Calculated properties

## amorphous SiO2 with 4.1 OH per nm², reaction O-H* + Ta(NtBu)(NMe2)3 → O-Ta(NtBu)(NMe2)2* + HNMe2 (Ta(NtBu)(NMe2)3 = (tert-butylimido)tris(dimethylamido)tantalum), 1.45 nm² cell, gas at 10 Pa
transition-state theory on optB88-vdW//r2SCAN+rVV10 results
remark: r2SCAN+rVV10 missed its lab check on sticking probabilities; a lower path may exist; one patch of a glass that a learned potential made; the saddle may be that of another motion; the slab has a lower form
Arrhenius activation energy of the reaction from the adsorbed state (250 °C): 0.20 eV
log10 of the rate constant of the reaction from the adsorbed state in s⁻¹ (250 °C): 10.2
log10 of the reverse rate constant in s⁻¹ (250 °C): 6.5
log10 of the reaction probability per collision (250 °C): 0.0